DFT results

HSE06 ΔSCF on r²SCAN+rVV10 geometries predicts that a surface Hf atom (bonded to 6 O; 0.8 Å below the adsorbate-free surface's top heavy atom) beside intact adsorbed SiMe2(NMe2)2 on bare, unpassivated (001) surface of the monoclinic polymorph of HfO2 (adsorption density 0.95 nm⁻²) (remark: its lab check passed, but had no case like this; the surface is metastable, as it has a lower form; a bond of the surface opens; less sure for a transition metal in a compound) has a Hf 4f7/2 relative binding energy (substrate line set to zero) of -0.25 eV.